When a-SnO₂-ZnO-Ga₂O₃ (molar ratio 45.6:43.3:11.1) is calculated with r²SCAN+rVV10 (remark: a learned potential made the glass), the Cahill-Pohl minimum thermal conductivity at 300 K is 0.98 W/(m K), the Cahill-Pohl minimum thermal conductivity at high temperature is 1.1 W/(m K), the longitudinal speed of sound is 5.27 km/s and the transverse speed of sound is 2.69 km/s. When a-ZrO₂-SiO₂ (28 mol% SiO₂, balance ZrO₂) is calculated with r²SCAN+rVV10 (remark: a learned potential made the glass), the Cahill-Pohl minimum thermal conductivity at 300 K is 1.1 W/(m K), the Cahill-Pohl minimum thermal conductivity at high temperature is 1.3 W/(m K), the longitudinal speed of sound is 5.95 km/s and the transverse speed of sound is 3.22 km/s. When amorphous Y₂O₃-doped Al₂O₃ (9 mol% Y₂O₃) is calculated with DFT (r2SCAN) (remark: a learned potential made the glass), the static dielectric constant is 9.759. When amorphous Si68B17Al9Ba6 oxynitride with 21% N is calculated with r²SCAN+rVV10 (remark: a learned potential made the glass), the electronic dielectric constant is 2.54 and the static dielectric constant is 5.42.